Simulation summary

Within DFT (r2SCAN), β1-NiZn in P4/mmm is found to have a density of states within about 0.2 eV of the Fermi level of 0.283 states/eV per atom, a mean Fermi velocity of 7.712 10⁵ m/s, a Drude plasma energy (mean over directions) of 6.441 eV, a Drude plasma energy (in the basal plane) of 5.483 eV, a Drude plasma energy (along c) of 8.021 eV and a resistivity times mean free path, ρλ (mean over directions) of 9.920 10⁻¹⁶ Ω m².